Simulation summary

With LDA, we obtain for rhombohedral CGe3Si3Sn [R3m] a density of states within about 0.2 eV of the Fermi level of 0.026 states/eV per atom. Calculations on Ta3WMn2 [P4/mmm] with r2SCAN+rVV10 yield a density of states within about 0.2 eV of the Fermi level of 0.544 states/eV per atom. Calculations on the (001) orthorhombic Ca3Ir2Zn3 surface [Cmcm] (slab thickness = 22.2 Å) with r²SCAN yield a density of states within about 0.2 eV of the Fermi level of 0.285 states/eV per atom. With SCAN+rVV10, we obtain for the (001) tetragonal Cr2W surface [I4/mmm] (slab thickness = 8.8 Å) a density of states within about 0.2 eV of the Fermi level of 0.771 states/eV per atom, a spin polarisation near the Fermi level of 51.99 % and a largest spin moment on one atom of 2.910 μB.